With r2SCAN with HSE06 band edges, we obtain for Pt on In's site in wurtzite InN (space group P63mc) (remark: a lower state may be missing; a further charge may be stable; this method missed its lab check) a q$_{max}$ (stable charge states) of 3 e.
Calculations on a Ni atom occupying an Al lattice site in Ga$_{3}$AlP$_{4}$ (space group P$\bar{4}$3m, #215) (ordered alloy) with r2SCAN with HSE06 band edges (remark: this method missed its lab check) yield a q$_{max}$ (stable charge states) of 0.00 e and a lowest charge state that is stable of -2 e.
Calculations on interstitial Fe in zinc-blende ZnS (space group F-43m) with r2SCAN with HSE06 band edges (remark: a lower state may be missing; a further charge may be stable; a charge may not be stable) yield a q$_{max}$ (stable charge states) of 3 e.
With hybrid DFT (HSE06), we obtain for a Pt interstitial defect in rutile germanium oxide (space group P4$_{2}$/mnm, #136) (remark: a further charge may be stable; a lower state may be missing; this method missed its lab check) a q$_{max}$ (stable charge states) of 4 e and a lowest charge state that is stable of 0.00 e.
With r2SCAN+rVV10 with HSE06 band edges, we obtain for Gd on Ge's site in Ge4SeS3 (space group P-1) (an ordered alloy, on the 2i site with 3 S neighbours at a mean 2.44 Å) (remark: a further charge may be stable; this method missed its lab check) a q$_{max}$ (stable charge states) of 1 e and a lowest charge state that is stable of 0.00 e.
Calculations on a Sc atom occupying a Ba lattice site in rhombohedral barium titanium oxide with DD-RSH-CAM (remark: a further charge may be stable; this method missed its lab check) yield a q$_{max}$ (stable charge states) of 1 e and a lowest charge state that is stable of 0.00 e.
With r2SCAN with HSE06 band edges, we obtain for an Au atom occupying an Al lattice site in YAG (yttrium aluminum garnet) (24d Wyckoff site with 4 oxygen neighbors, average site–O distance 1.77 Å) (remark: a charge may not be stable; the carriers may be the host's own) a q$_{max}$ (stable charge states) of 3 e.
Calculations on Ta on Mg's site in MgZn7Se8 (space group F-43m) (an ordered alloy) with r2SCAN with HSE06 band edges (remark: a further charge may be stable) yield a q$_{max}$ (stable charge states) of 3 e and a lowest charge state that is stable of 0.00 e.
Calculations on a Gd atom occupying a Hf lattice site in CdI2-type hafnium disulphide with hybrid DFT (HSE06) (remark: not checked against measurements) yield a q$_{max}$ (stable charge states) of 0.00 e and a lowest charge state that is stable of -1 e.
With hybrid DFT (HSE06), we obtain for a Pb atom occupying a Ge lattice site in cristobalite-like germanium(IV) selenide (space group I$\bar{4}$2d, #122) (remark: a further charge may be stable) a q$_{max}$ (stable charge states) of 0.00 e and a lowest charge state that is stable of -2 e.
With hybrid DFT (HSE06), we obtain for an I atom occupying a Sb lattice site in Al$_{4}$Sb$_{3}$As (space group P$\bar{4}$3m, #215) (ordered alloy) (remark: a further charge may be stable) a q$_{max}$ (stable charge states) of 2 e and a lowest charge state that is stable of 0.00 e.
Calculations on interstitial Ti in Zn4SeS3 (space group P-43m) (an ordered alloy) with r2SCAN with HSE06 band edges (remark: a lower state may be missing; a further charge may be stable) yield a q$_{max}$ (stable charge states) of 4 e and a lowest charge state that is stable of 0.00 e.
With hybrid DFT (HSE06), we obtain for Cr on Mg's site in MgZnSe2 (space group P-4m2) (an ordered alloy) (remark: this method missed its lab check) a q$_{max}$ (stable charge states) of 1 e and a lowest charge state that is stable of -1 e.
Calculations on vanadium (V, which isn't a vacancy) on Al's site in AlSb (space group F-43m) with r2SCAN+rVV10 with HSE06 band edges (remark: a further charge may be stable; this method missed its lab check) yield a q$_{max}$ (stable charge states) of 0.00 e and a lowest charge state that is stable of -1 e.
With DD-RSH-CAM, we obtain for interstitial Ru in galena (PbS) (space group Fm-3m) (remark: a lower state may be missing; a charge may not be stable; a further charge may be stable; this method missed its lab check) a q$_{max}$ (stable charge states) of 3 e.
Calculations on P on O's site in MgZnO2 (space group Pmc21) (an ordered alloy, on the 2a site with 2 Mg + 2 Zn neighbours at a mean 1.98 Å) with DD-RSH-CAM (remark: this method missed its lab check) yield a q$_{max}$ (stable charge states) of 7 e and a lowest charge state that is stable of -1 e.
Calculations on a K atom occupying a Mo lattice site in 3R-molybdenum(IV) sulfide (space group R3m, #160) with DD-RSH-CAM yield a q$_{max}$ (stable charge states) of 0.00 e.
Calculations on Cu on Bi's site in Aurivillius-phase SrBi2Ta2O9 (space group Cmc21) with r2SCAN with HSE06 band edges (remark: a further charge may be stable; this method missed its lab check) yield a q$_{max}$ (stable charge states) of 3 e and a lowest charge state that is stable of -2 e.
Calculations on a Co interstitial defect in inverse spinel dizinc stannate (space group P4$_{1}$22, #91) with r2SCAN with HSE06 band edges (remark: a lower state may be missing; a charge may not be stable; the carriers may be the host's own; the guest may have taken a host atom's site; a further charge may be stable) yield a q$_{max}$ (stable charge states) of 4 e.
With DD-RSH-CAM, we obtain for a F interstitial defect in GaAl$_{3}$P$_{4}$ (space group P$\bar{4}$3m, #215) (ordered alloy) (remark: a lower state may be missing; this method missed its lab check) a q$_{max}$ (stable charge states) of 1 e and a lowest charge state that is stable of -1 e.
Calculations on a C interstitial defect in luzonite Ga$_{3}$AlAs$_{4}$ (ordered alloy) with hybrid DFT (HSE06) (remark: a lower state may be missing; this method missed its lab check) yield a q$_{max}$ (stable charge states) of 1 e.
Calculations on C on N's site in Al7BN8 (space group Cm) (an ordered alloy, on the 2a site with 1 B + 3 Al neighbours at a mean 1.83 Å) with hybrid DFT (HSE06) (remark: a further charge may be stable; not checked against measurements) yield a q$_{max}$ (stable charge states) of 5 e.
With hybrid DFT (HSE06), we obtain for Ag on Al's site in Ga7AlAs8 (space group F-43m) (an ordered alloy) (remark: a further charge may be stable) a q$_{max}$ (stable charge states) of 0.00 e and a lowest charge state that is stable of -2 e.
Calculations on a Br atom occupying an O lattice site in orthorhombic molybdic oxide (Wyckoff 4c, CN = 1 (Mo), d$_{avg}$ = 1.67 Å) with hybrid DFT (HSE06) (remark: a lower state may be missing; a further charge may be stable; this method missed its lab check) yield a q$_{max}$ (stable charge states) of 1 e and a lowest charge state that is stable of 0.00 e.
Calculations on Rh on Hf's site in monoclinic HfO2 (space group P21/c) with r2SCAN with HSE06 band edges (remark: the carriers may be the host's own; a charge may not be stable; a further charge may be stable) yield a q$_{max}$ (stable charge states) of 2 e.
With hybrid DFT (HSE06), we obtain for an As interstitial defect in ferroelectric lithium metatantalate (space group R3c, #161) (remark: a lower state may be missing; the guest may have taken a host atom's site; this method missed its lab check) a q$_{max}$ (stable charge states) of 5 e.
Calculations on a N atom occupying a Sb lattice site in GaAlSb$_{2}$ (space group P$\bar{4}$m2, #115) (ordered alloy) with hybrid DFT (HSE06) (remark: a charge may not be stable; a further charge may be stable) yield a q$_{max}$ (stable charge states) of 0.00 e and a lowest charge state that is stable of -2 e.
With hybrid DFT (HSE06), we obtain for a Ba atom occupying an Y lattice site in trigonal yttrium oxide fluoride (remark: not checked against measurements) a q$_{max}$ (stable charge states) of 3 e and a lowest charge state that is stable of -1 e.
With hybrid DFT (HSE06), we obtain for an Ag atom occupying an In lattice site in indium(III) antimonide-I (remark: a further charge may be stable; this method missed its lab check) a q$_{max}$ (stable charge states) of 0.00 e.
Calculations on a W atom occupying a Mg lattice site in magnesium aluminum oxide spinel with r2SCAN with HSE06 band edges yield a q$_{max}$ (stable charge states) of 4 e and a lowest charge state that is stable of -2 e.
With DD-RSH-CAM, we obtain for Nb on Cd's site in wurtzite CdSe (space group P63mc) (remark: a further charge may be stable) a q$_{max}$ (stable charge states) of 3 e and a lowest charge state that is stable of 0.00 e.
Calculations on a Si interstitial defect in tellurobismuthite (bismuth(III) telluride) with r2SCAN+rVV10 with HSE06 band edges (remark: a lower state may be missing; this method missed its lab check) yield a q$_{max}$ (stable charge states) of 4 e and a lowest charge state that is stable of 0.00 e.